Formula, Space group, System, Theory, Remark, Surface energy [J/m2]
CaPuO4, R-3m, "(11-20) surface, 7.7 Å film", PBEsol, -, 0.88
NaN3, R-3m, "(11-20) surface, 10.9 Å film", PBEsol, -, 0.21
Co4ZrGe6(001) surface, I-42m, d_slab = 12.8 Å, PBEsol, -, 1.41
ScHfN, P3m1, "(11-20) surface, 6.4 Å film", PET-MAD-S 1.6 (machine-learned potential), -, 2.02
Bi2Pd4Ca3(001) surface, C2/m, d_slab = 8.9 Å, r²SCAN+SOC, -, 0.80
Au2Sn3, R-3c, "(10-11) surface, 11.7 Å film", LDA, doubtful: it includes the strain energy of another functional's geometry, 0.62
InPt2Ti2(100) surface, P4/mbm, d_slab = 7.4 Å, PBEsol, -, 2.07
Ti2Ru3Sb2, R3m, "(11-20) surface, 4.4 Å film", PBEsol, -, 1.76
BaPdP, P-6m2, "(11-20) surface, 4.2 Å film", PET-MAD-S 1.6 (machine-learned potential), -, 0.80
YAgOSe, R-3m, "(11-20) surface, 9.9 Å film", LDA, doubtful: it includes the strain energy of another functional's geometry, 0.80
NiCoMo2(100) surface, I4/mmm, d_slab = 3.7 Å, PBEsol+SOC, doubtful: it includes the strain energy of another functional's geometry, 2.76
Os2GdSi2(100) surface, I4/mmm, d_slab = 4.1 Å, r²SCAN, doubtful: it includes the strain energy of another functional's geometry, 2.43